With r²SCAN, we obtain for SrAu [P2₁/m, #11] an E_f of -0.82 eV atom⁻¹.
Calculations on V₃GeC₂ [P6₃/mmc, #194] with r²SCAN yield an E_f of -0.54 eV atom⁻¹.
With r²SCAN, we obtain for YbAgGa2 [Pnma] an E_f of -0.51 eV atom⁻¹.
Calculations on CuSbAsO₆ [C2/c, #15] with r²SCAN+U yield an E_f of -1.31 eV atom⁻¹.
Calculations on Co₅IrTe₁₂ [C2/m, #12] with r²SCAN+rVV10 yield an E_f of -0.17 eV atom⁻¹.
Calculations on Na₂CdSe₂ [P3m1, #156] with r²SCAN+rVV10 yield an E_f of -1.04 eV atom⁻¹.
With r²SCAN, we obtain for Y3IrGa3 [C2/m] an E_f of -0.83 eV atom⁻¹.
Calculations on C16H12CoN6S2 [C2/c] with r²SCAN+rVV10 yield an E_f of 0.03 eV atom⁻¹.
With r²SCAN+rVV10, we obtain for Ca₂Mg(NO₃)₆·12H₂O [R-3, #148] an E_f of -1.11 eV atom⁻¹.
Calculations on InGaThCl₆ [P-31c, #163] with r²SCAN+rVV10 yield an E_f of -1.77 eV atom⁻¹.
With r²SCAN, we obtain for Nb₃V₃Ir₂ [Pmm2, #25] an E_f of -0.45 eV atom⁻¹.
With r²SCAN+U, we obtain for NiGaRhO₄ [P4₁22, #91] an E_f of -1.50 eV atom⁻¹.
With r²SCAN+U, we obtain for Ba₂CuMgV₂F₁₄ [C2/c, #15] an E_f of -3.41 eV atom⁻¹.
With r²SCAN, we obtain for NaIr₂Ga₂ [P4/mbm, #127] an E_f of -0.40 eV atom⁻¹.
Calculations on Zr₂Be₂Zn [Cmmm, #65] with r²SCAN yield an E_f of -0.26 eV atom⁻¹.
Calculations on BiCu₃Ni₄O₁₂ [Im-3, #204] with r²SCAN+U yield an E_f of -0.92 eV atom⁻¹.
Calculations on CaMg₁₄Hf [P4/mmm, #123] with r²SCAN yield an E_f of 0.05 eV atom⁻¹.
With r²SCAN, we obtain for La₄Al₃Si [Pmm2, #25] an E_f of -0.53 eV atom⁻¹.
With r²SCAN+U, we obtain for FeInTeO₆ [P4₂nm, #102] an E_f of -1.57 eV atom⁻¹.
With r²SCAN, we obtain for Eu₄CmO(BO₃)₃ [Cm, #8] an E_f of -3.08 eV atom⁻¹.
With r²SCAN, we obtain for V₂Pt₃Zn [P4/mmm, #123] an E_f of -0.65 eV atom⁻¹.
With r²SCAN, we obtain for Zr₃NiIr₂InGa₂ [Amm2, #38] an E_f of -0.81 eV atom⁻¹.
With r²SCAN, we obtain for Y₂Sc₃Si₄ [P2₁/c, #14] an E_f of -0.89 eV atom⁻¹.
With r²SCAN, we obtain for ZrZnIn [P6₃/mmc, #194] an E_f of -0.36 eV atom⁻¹.
With r²SCAN, we obtain for PdAuF₆ [P-1, #2] an E_f of -1.26 eV atom⁻¹.
With r²SCAN, we obtain for MgGa₂O₄ [Cm, #8] an E_f of -2.38 eV atom⁻¹.
Calculations on YCu₃Ga₂ [Cmmm, #65] with r²SCAN yield an E_f of -0.42 eV atom⁻¹.
With r²SCAN, we obtain for Co₂Ni₆Rh [C2/m, #12] an E_f of 0.01 eV atom⁻¹.
With r²SCAN+rVV10, we obtain for C₃₂H₃₂Br₂N₄Pd [P-1, #2] an E_f of -0.07 eV atom⁻¹.
Calculations on Fr₃Y(AsO₄)₂ [P-3m1, #164] with r²SCAN yield an E_f of -2.16 eV atom⁻¹.
Calculations on Rb₂AgBrCl₃ [Amm2, #38] with r²SCAN+rVV10 yield an E_f of -1.50 eV atom⁻¹.
With r²SCAN, we obtain for Al₄Si₂O₈(OH)F₃ [Pc, #7] an E_f of -3.20 eV atom⁻¹.